Task: estimate the r²SCAN result for monoclinic Ba2Al3BS8 in Pm.
Answer: volumetric mass density 2.98 g/cm^3, formation energy ΔEcp relative to the most competing phases 30 meV atom⁻¹ and E_coh 4.74 eV per atom

Task: estimate the r²SCAN result for rhombohedral Y2Si7O2 in R-3m.
Answer: volumetric mass density 3.31 g/cm^3, formation energy ΔEcp relative to the most competing phases 7 meV atom⁻¹ and E_coh 5.52 eV per atom